First-principles data

At the HSE06 level, Ti substituting for Sc in CsSc2F7 in Cmmm (1 in 8) shows an a-axis lattice constant of 6.507 Å, a unit-cell edge length b of 11.18 Å, a cell length c of 4.110 Å, a ⟨d_NN⟩ (dopant site, 7-fold coordination) of 2.066 Å and a change in average atomic volume of -0.496 %.
According to r²SCAN, SnGaNi in F-43m has an a-axis lattice constant of 5.911 Å.